Computed values

At the r²SCAN+rVV10 level, AlNbTe2I5 [No. 12] shows a volume per atom of 38 Å³ per atom. At the r²SCAN level, Ba2TaO4 [I4/mmm] shows a density ρ of 7.70 g/cm³, a cohesive energy of the solid of 6.39 eV/atom and a D(E_F) of 0.286 per eV per atom. According to r²SCAN+rVV10, the (100) surface of In15GaS16 [Pm] (remark: perhaps lowered by a distortion) has a surface energy of 0.6 J m⁻². At the r²SCAN level, Cs2Ba4Ag2Au21 [No. 12] shows a compression modulus of 30 GPa.